Calculated properties

YAG (Y3Al5O12) (Ia-3d), Ag on Y's site, with the pure elements as reservoirs by rev-vdW-DF2 with HSE06 band edges (remark: not checked against measurements) -> ΔH$_f$ (E$_F$ = E$_{VBM}$ + E$_g$/2) 9.75 eV, most stable charge state with the Fermi level at midgap -2 e
NH$_2$NH/Rh(211) with 1.7 EtCp nm⁻² preadsorbed, simulation cell of 1.78 nm² in the surface plane by rev-vdW-DF2 (remark: this method missed its lab check on clean surfaces; the clean surface was searched harder than the layer; the clean surface's cell may differ in width) -> E$_{ads}$ − E$_{ads}$(clean surface), positive if weaker 0.26 eV
C (Fd$\bar{3}$m), (N$_{\mathrm{C}}$–Si$_{\mathrm{C}}$) defect complex, charge state 0, Cs symmetry by PBEsol at r2SCAN's lattice -> average distance between the defect N atom and 2 neighboring C atoms 1.437 Å
clean m-HfO$_2$($\bar{1}$11), N atom (in C6H18N3Sn; bonded to 2 C and Sn, and to Hf of the surface; one of 2 alike) of the adsorbed product of the step Sn(NMe2)4 → Sn(NMe2)3* + NMe2*, θ = 0.76 nm⁻² by r2SCAN ΔSCF on r2SCAN+rVV10 geometries (remark: not checked against measurements; the product may have lower forms) -> N 1s CLS w.r.t. N coordinated to 2 C and 1 Sn in a free Sn(NMe2)4 molecule 0.64 eV, initial-state N 1s CLS (ref.: N bonded to 2 C and Sn in gas-phase Sn(NMe2)4) 1.90 eV, screening contribution to the N 1s binding-energy shift relative to N bonded to 2 C and Sn in tetrakis(dimethylamido)tin vapour -1.26 eV
gaseous HtBu-amd, name: N,N'-di-tert-butylacetamidine by G0W0@ωB97X-D3(BJ)//ωB97X-D3(BJ) (remark: not checked against measurements) -> IE of occupied level 19, numbered from the top with degenerate levels merged 22.1 eV, IE of occupied level 20, numbered from the top with degenerate levels merged 23.2 eV, IE of occupied level 21, numbered from the top with degenerate levels merged 24.1 eV, IE of occupied level 22, numbered from the top with degenerate levels merged 25.2 eV, IE of occupied level 23, numbered from the top with degenerate levels merged 27.0 eV, IE of occupied level 24, numbered from the top with degenerate levels merged 29.0 eV
Ni2 Si1 (Pnma), Ga$_{\mathrm{Si}}$, Δμ$_i$ ≤ 0 and vacancy E$_f$ ≥ 0 as the only bounds on the rich limits, no limits from other compounds by optB86b-vdW on r2SCAN geometries (remark: not checked against measurements) -> solution energy of Ga under Ni-rich conditions, relative to bulk Ga -1.18 eV, solution energy of Ga under Si-rich conditions, relative to bulk Ga 0.43 eV
Pca2_1 ZrO$_2$ (011) slab in vacuum (8 cation layers), polar axis [001], NH occupying surface O sites at a coverage of 1 per 38 Å² on each face by r2SCAN+rVV10 (remark: not checked against measurements; it may have no barrier to the lower form; only metastable) -> ECoN in cation layer 1 (numbered from the positive face of the polarization) 5.3, ECoN in cation layer 2 (numbered from the positive face of the polarization) 6.5, ECoN in cation layer 3 (numbered from the positive face of the polarization) 6.3, ECoN in cation layer 4 (numbered from the positive face of the polarization) 6.2, ECoN in cation layer 5 (numbered from the positive face of the polarization) 6.6, ECoN in cation layer 6 (numbered from the positive face of the polarization) 6.8
C1 N4 Si2 (Aea2), Cd$_{\mathrm{Si}}$ by DD-RSH-CAM (remark: the carriers may be the host's own; a charge may not be stable) -> (-2/-4) thermodynamic transition level above the valence band edge 6.12 eV, (-2/-4) thermodynamic transition level below the conduction band edge 1.33 eV